First-principles data

compound, symmetry, case, theory, remark, result
ZnO, -, "Zn-site Ge (Ge_Zn), charge +2, no free-carrier scattering, 1e20 defects/cm³", HSE06 (partly with r2SCAN force constants) + T-matrix and Boltzmann transport, the same calculation in r2SCAN missed its lab check on dopants that give free carriers; the defect's scattering is probably a little low; the longest shear waves are probably too slow, mean phonon-defect scattering rate at 0.5 THz (force-constant perturbation only) 0.010 ns⁻¹; mean phonon-defect scattering rate at 1 THz (force-constant perturbation only) 0.19 ns⁻¹
MgO, -, "O self-interstitial (Oᵢ), charge -1, spin 1/2, about D3d symmetry, nucleus: O with 6 Mg at 2.00 to 2.25 Å, 2.47 Å from the atom with the most spin, mean of 6 alike", hybrid DFT (HSE06), this charge is never the stable one, oxygen-17 hyperfine interaction tensor eigenvalue closest to zero -5.34 MHz; ¹⁷O principal hyperfine coupling constant (middle by magnitude) -5.38 MHz; principal component of A(¹⁷O) with the largest absolute value -12.6 MHz; core-polarization contribution to the ¹⁷O isotropic hyperfine coupling constant 1.64 MHz
monoclinic HfO₂, "P2₁/c, monoclinic", "Hf-site In (In_Hf), charge -1, no free-carrier scattering, averaged over directions", r2SCAN + T-matrix and Boltzmann transport, this method missed its lab check on dopants that give free carriers; the defect's scattering is probably a little low; the host's anharmonic force constants fit less well than usual, "threshold defect concentration (10% decrease in lattice thermal conductivity κ_lat, 300 K) 2.3e+20 per cm³"
CuCl + H channel of gas-phase CuHCl dissociation, -, -, ωB97M-V//ωB97X-D3(BJ), not checked against measurements; the double hybrid and the other functionals disagree, BDE at 0 K 1.47 eV
β-Si₃N₄(0001) terminated with 6.0 NH₂ and 6.0 NH groups per nm², -, "reaction N-MoF5* + NH3 → N-MoF4(NH2)* + HF (co-reactant's ligand exchange; following N-H* + MoF6 → N-MoF5* + HF; the grafted Mo is bonded to one N of the surface; one surface proton has also moved), 1.50 nm² cell", transition-state theory on ωB97M-V//r2SCAN+rVV10, r2SCAN+rVV10 missed its lab check on barriers; the products lie above the transition state; the saddle may be that of another motion, log10 of the rate coefficient in s⁻¹ for crossing the barrier out of the adsorbed state at 300 °C 3.9; log10 of the rate coefficient in s⁻¹ for crossing the barrier out of the adsorbed state at 400 °C 4.8
(001)-oriented polar orthorhombic ZrO₂ (space group Pca2_1) between short-circuited (111)-oriented aluminum electrodes, -, "8 cation planes thick, fcc Al strained to fit the film, abrupt single-domain model, polarization counted from cubic fluorite", TASK on r2SCAN+rVV10 geometries, the same calculation in HSE06 missed its lab check; the electrode is strained by up to 6.5%, n-type SBH (polarization away from the interface) 1.63 eV; electron barrier height for polarization directed toward the interface 1.77 eV; hole barrier height for polarization directed away from the interface 3.45 eV; hole Schottky barrier height with polarization pointing toward the interface 3.31 eV
the gas-phase ion-pair formation e⁻ + HfF4(NH3) → HfF4⁻ + NH3⁺ + e⁻, -, -, ωB97M-V//ωB97X-D3(BJ), not checked against measurements, reaction threshold energy from thermochemistry at 0 K 10.76 eV
normally bonded O atom near the interface of amorphous Al₂O₃ on bixbyite In₂O₃(001), -, "5.1 Å into the amorphous Al2O3 from interface 2, total charge +1, reaction: O-H → H on another O, sought towards the channel's middle", r2SCAN + transition-state theory with a kT/h prefactor, one path at one site in one model; not checked against measurements, log10 of the ZPE-corrected reverse rate constant in s⁻¹ at 125 °C 9.9; log10 of the ZPE-corrected reverse rate constant in s⁻¹ at 400 °C 11.4